scission of surface-bound CH₃N(CH₃)CHC(CH₃)(O)O into surface-bound CH₃N(CH)CH₃ and CH₃C(O)O on Cu(111) by harmonic transition-state theory on r2SCAN+rVV10//rev-vdW-DF2 (remark: the same calculation in rev-vdW-DF2 missed its lab check on barriers) => log10 of the forward rate constant in s⁻¹ (200 °C) 7.0, log10 of the forward rate constant in s⁻¹ (300 °C) 8.1, log10 of the forward rate constant in s⁻¹ (400 °C) 8.9, log10 of the backward rate constant in s⁻¹ (300 °C, per site at unit coverages) 0.5
wurtzite AlN alloyed with Sc at 29.2% of the cation sites, σ = 0, Al₃₄Sc₁₄N₄₈ SQS (one configuration), homogeneous P reversal, wurtzite → h-BN-like → inverted wurtzite by r2SCAN (remark: not checked against measurements) => switching barrier 111.7 meV per formula unit, energy of the reversed state relative to the start, with the dopants left in place 2.4 meV per formula unit
bare Rh(111), O atom (bonded to C) of intact adsorbed CO, coverage 1.01 per nm² by r2SCAN ΔSCF on r2SCAN+rVV10 geometries => core-level O 1s binding energy (from the Fermi level, calibrated to one measured line) 530.32 eV
reaction Nb(CH3O)5(g) + Si2H6(g) → NbSi2(s) + 5 CO(g) + 21/2 H2(g) by RPBE//rev-vdW-DF2 (remark: this method missed its lab check, putting depositions too far uphill) => electronic reaction energy 8.11 eV, reaction free energy with each gas at 1 bar (200 °C) -1.89 eV, reaction free energy with each gas at 1 bar (300 °C) -3.57 eV, reaction free energy with each gas at 1 bar (400 °C) -5.25 eV
unimolecular decomposition of SeOF₂(g) to SeF₂(g) and O(g) by B2GP-PLYP-D3(BJ)//ωB97X-D3(BJ) (remark: not checked against measurements) => bond dissociation energy at 0 K 4.48 eV
gas-phase dissociation MoCp2Cl⁻ → MoCp2 + Cl⁻ by ωB97M-V//ωB97X-D3(BJ) (remark: not checked against measurements) => dissociation energy at 0 K 0.94 eV
amorphous phase of In-Ga-Zn-O with 2:2:1 cation stoichiometry, In atom (bonded to 6 O at 2.10 to 2.31 Å), defect-free quenched configuration #4 by HSE06 on r2SCAN geometries (remark: such values missed their lab check, which had only other elements; a learned potential made the glass) => quadrupole coupling C_Q of ¹¹⁵In 154 MHz
C on S's site beside C on S's site in the same plane in free-standing monolayer 2H-MoS2 by rev-vdW-DF2 (remark: a lower bound, as the guest's own compounds aren't counted; not checked against measurements) => formation energy when neutral (Mo-rich, with C from graphite) 4.75 eV, formation energy when neutral (S-rich, with C from graphite) 7.43 eV
amorphous In-Ga-Zn oxide (In:Ga:Zn = 1:3:2), O atom (bonded to 3 Ga at 1.80 to 1.93 Å), defect-free, quenched sample 7 by r2SCAN (remark: such values missed their lab check; a learned potential made the glass) => quadrupole coupling C_Q of ¹⁷O 4.96 MHz, field-gradient asymmetry η 0.39
the aqueous conversion of [ZnI(H2O)5]⁺ (octahedral, singlet) to [ZnI(H2O)3]⁺ (tetrahedral, singlet), balanced by liquid water by r2SCAN-D4/SMD//B3LYP-D4 with no outer waters (remark: not checked against measurements) => standard Gibbs energy change at 25 °C 5.6 kJ/mol
Ge(100)-p(2×2) (clean, buckled dimers), surface Ge atom (bonded to 3 Ge, and to Si of the adsorbate; 0.3 Å below the adsorbate-free surface's top heavy atom) beside the adsorbed product of the step SiMe3(NMe2) → SiMe3* + NMe2*, θ = 0.78 nm⁻² by PBEsol ΔSCF on r2SCAN+rVV10 geometries (remark: its lab check passed, but had no case like this; a 3p hole stands in for the 3d one; the product may have lower forms) => core-level Ge 3d5/2 binding energy (from the vacuum level of the adsorbate-free surface, calibrated to one measured line) 33.75 eV, core-level Ge 3d5/2 binding-energy shift (relative to the substrate's own line) -0.08 eV
one adsorbed Ta atom on an Al(111) substrate by transition-state theory on RPBE (remark: the same calculation in r2SCAN+rVV10 missed its lab check on barriers; the prefactor is assumed, and may be tenfold off) => rate per path of exchange with a surface atom (25 °C) 96000 s⁻¹, rate per path of exchange with a surface atom (100 °C) 4.5e+06 s⁻¹, rate per path of exchange with a surface atom (250 °C) 3.9e+08 s⁻¹, rate per path of exchange with a surface atom (400 °C) 4.9e+09 s⁻¹
a Si dangling bond (backed by three Si) near the interface of Al2O3/SiO2 on Si(001), 0.5 Å into the Si from interface 1, the upper (001) face of Si against SiO2 by HISS (remark: one site in one model; shallow levels aren't counted) => stable charge with the Fermi level at the VBM of Si 0.00 e, stable charge with the Fermi level at the CBM of Si -1 e
gas-phase ion-pair formation e⁻ + Co(MeCp)(CO) → Co(MeCp)⁻ + CO⁺ + e⁻ by PBE0-D3(BJ)//ωB97X-D3(BJ) (remark: not checked against measurements) => thermochemical threshold energy at 0 K 15.37 eV
CHOH adsorbed on the (0001) face of ruthenium with an existing adlayer of 1.9 EtCp/nm², 1.59 nm² of surface per periodic cell by RPBE//rev-vdW-DF2 (remark: the same calculation in rev-vdW-DF2 missed its lab check on clean surfaces; an adsorbed state may be short-lived) => formation energy (against CH4(g), H2O(g) and H2(g)) 2.28 eV
gas-phase ion-pair formation e⁻ + MoO(Me-amd)2 → Mo(Me-amd)2⁺ + O⁻ + e⁻, Me-amd: N,N'-dimethylacetamidinato by PBE0-D3(BJ)//ωB97X-D3(BJ) (remark: not checked against measurements) => thermochemical threshold energy at 0 K 10.75 eV
hydroxylated rutile SnO2(110), with 4.7 terminal OH and 4.7 bridging OH per nm², band of the O-H stretch of weakly hydrogen-bonded OH bonded to Sn (6 modes per cell), cell covering 1.3 square nanometres by r2SCAN+rVV10 => mean length of the stretching bonds 0.969 Å, Cartesian force constant between the bond's two atoms (along the bond) 47.1 eV/Å², hydrogen-bond length from H to O 2.43 Å
the gas-phase reaction Ge(NMe2)(OH)3 → Ge(NMe2)(OH)2 + OH by a collision-limit estimate on PBE0-D3(BJ) (remark: not checked against measurements) => log10 of an upper bound on the high-pressure rate constant in s⁻¹ (200 °C) -27.1, log10 of an upper bound on the high-pressure rate constant in s⁻¹ (300 °C) -19.2, log10 of an upper bound on the high-pressure rate constant in s⁻¹ (400 °C) -13.7
rutile germanium(IV) oxide in P4₂/mnm, Cᵢ by DD-RSH-CAM => distance from the C atom to its nearest neighbour, O (charge +4) 1.27 Å, distance from the C atom to its nearest neighbour, O (charge +2) 1.41 Å, distance from the C atom to its nearest neighbour, O (charge 0) 1.20 Å
polar orthorhombic HfO₂ (space group 29) with cation-site Fe at 6.25% and compensating O vacancies on 1.56% of the O sublattice, zero stress, single Hf₃₀Fe₂O₆₃ SQS, homogeneous polarization switching via Pbcm, O ions crossing the cation planes by r2SCAN+rVV10 (remark: not checked against measurements) => switching barrier 151.2 meV per formula unit, energy of the reversed state relative to the start, with the dopants left in place 2.8 meV per formula unit, spontaneous polarization (half the charge switched along c) 68.6 μC/cm²
fluorite-type nickel disilicide by RPBE (remark: not checked against measurements) => Fermi surface area summed over both spins 24.3 Å⁻², mean Fermi velocity 8.14 ×10⁵ m/s, density of states at the Fermi level 0.299 states/(eV atom)
amorphous Si₃N₄, surface groups: 4.3 NH₂/nm² + 4.3 NH/nm², reaction N-H* + Hf(OiPr)4 → N-Hf(OiPr)3* + iPrOH (Hf(OiPr)4 = tetraisopropoxohafnium) at a full inhibitor layer of acetylacetone (enol) (bound by Hacac + NH2* → C5H7O2* + NH3; 3.4 per nm²), cell footprint 1.16 nm² by r2SCAN+rVV10 (remark: not checked against measurements; from a constrained structure, not a true saddle; its edge-sharing tetrahedra may be unusually reactive; one patch of a glass that a learned potential made; the slab has a lower form) => transition-state energy (relative to the separated reactants) 4.01 eV, shift of the transition-state energy by the inhibitor (inhibited less uninhibited surface, each at its best site) 5.20 eV
α-quartz SiO2(10-10) with 7.6 vicinal silanols per nm², Hf atom (in Cl3Hf; bonded to 3 Cl, and to 3 O of the surface) of the adsorbed product of the step O-H* + HfCl4 → O-HfCl3* + HCl, θ = 0.76 nm⁻² by HSE06 ΔSCF on r2SCAN+rVV10 geometries (remark: its lab check passed, but had no case like this; its calibration, in a metal, may not carry over; the product may have lower forms; less sure for a transition metal in a compound) => core-level Hf 4f7/2 binding energy (from the vacuum level of the adsorbate-free surface, calibrated to one measured line) 23.26 eV
Si-doped InAs (F-43m, 6.25% of In sites substituted, 1.1×10²¹ cm⁻³), ordered doping with neutral centers, lattice parameters constrained to undoped r2SCAN+rVV10 values, excluding spin-orbit coupling by HSE06 on r2SCAN geometries (remark: not checked against measurements) => band velocity relative to the undoped band's (corrected for the array's band folding, at the Fermi surface) 0.97, spectral weight kept by the unfolded band (at the Fermi surface) 85 %, share of the band on Si (at the Fermi surface) 6.3 %, share of the band on the replaced atom before doping (at the Fermi surface) 3.3 %
S at the coincidence interface of Ir(111) with Ti(0001), substituting on the most compressed Ir site, one solute atom per 1.02 nm², matched at 16:13 surface cells, rotated by 13.9°, Ti strained by 2.7% and 2.7% by r2SCAN (remark: not checked against measurements; an idealized interface, with no sites tried inside the Ti; the interface's composition is only metastable; a lower structure may exist; a lower, rearranged form isn't counted) => segregation energy from a substitutional site in bulk Ir (negative if bound) -0.42 eV
(Mg, Ti) co-doped layered hexagonal AlN with 12.5% Mg and 12.5% Ti on the cation sites, layers held flat, zero stress, one Al₃₆Mg₆Ti₆N₄₈ special quasirandom structure (SQS) by HSE06 on r2SCAN+rVV10 geometries (remark: this method missed its lab check) => calculated band gap (counting any defect levels) 2.28 eV
w-aluminium nitride, B_Al-V_Al associate, charge 0, spin 3/2, about C1 symmetry, nucleus: Al with 4 N at 1.87 to 1.93 Å, 1.93 Å from the atom with the most spin by HSE06 => quadrupole coupling eQVzz/h of ²⁷Al 4.57 MHz, field-gradient asymmetry η 0.46, net spin on the atom (in its Voronoi cell) -0.002 electrons, net s spin on the atom (in its PAW sphere) -0.003 electrons, net p spin on the atom (in its PAW sphere) -0.005 electrons, net d spin on the atom (in its PAW sphere) 0.003 electrons
amorphous InGaZnO4 of low density (5.53 g/cm³), Zn atom (bonded to 4 O; 2.90 Å from the defect) at interstitial H (charge +1; as a hydroxyl; nearest metals Zn at 2.5 Å, Ga at 2.7 Å, In at 2.8 Å, Zn at 2.9 Å and Zn at 3.0 Å) by LAK on r2SCAN geometries (remark: such values missed their lab check; a learned potential made the glass) => quadrupole coupling C_Q of ⁶⁷Zn 31.6 MHz
thermal ALD cycle ScI₃ → purge → Al(CH₃)₃ → purge for Al₃Sc on the Al/Sc-terminated (111) surface of Al₃Sc, doses: 10 Pa for 2 s then 100 Pa for 10 s, with 5 s purges by a mean-field microkinetic model on optB88-vdW//rev-vdW-DF2 (worse than guessing on published processes) (remark: this model missed its lab check; saturation is unsure, as dense layers rebuild the surface; no growth of Al3Sc, with solid Sc4C3 favoured; that may be false, as this functional puts deposition too far uphill) => net Al growth per cycle (100 °C) 0.00 atoms/nm², net Sc growth per cycle (100 °C) 0.00 atoms/nm²
amorphous indium-zinc oxide (1:1 In:Zn), O atom (neighbours Zn at 1.96 Å (which has 4 O), Zn at 2.02 Å (4 O), In at 2.26 Å (5 O), In at 2.27 Å (6 O); 2.52 Å from the defect) at an O vacancy (charge +2; the missing O was bonded to 2 In and 1 Zn; nearest metals In at 2.1 Å, Zn at 2.2 Å, In at 2.3 Å, Zn at 2.9 Å and In at 2.9 Å), 1 eV broadening applied, energy calibrant: measured ZnO peak by r2SCAN with a full core hole (remark: not checked against measurements; a learned potential made the glass) => peak cross-section of the O K-edge absorption (1st of 3 peaks) 1.02 Mb, peak cross-section of the O K-edge absorption (2nd of 3 peaks) 0.91 Mb, peak cross-section of the O K-edge absorption (3rd of 3 peaks) 0.40 Mb
isolated neutral Co–Lu atom pair, lowest electronic state found, positive when Lu carries the partial positive charge by scalar-relativistic r2SCAN => dipole moment (1.3 Å apart) 1.34 D, dipole moment (1.4 Å apart) 1.30 D, dipole moment (1.5 Å apart) 1.32 D, dipole moment (1.6 Å apart) 1.32 D, dipole moment (1.8 Å apart) 1.46 D, dipole moment (2 Å apart) 1.65 D
wurtzite GaN in P63mc, Ge on N's site, in its lowest form at each charge by HSE06 (remark: not checked against measurements) => lowest principal value of the elastic dipole (positive if it expands the crystal) (charge 0) 17.7 eV, middle principal value of the elastic dipole (positive if it expands the crystal) (charge 0) 24.2 eV, highest principal value of the elastic dipole (positive if it expands the crystal) (charge 0) 26.3 eV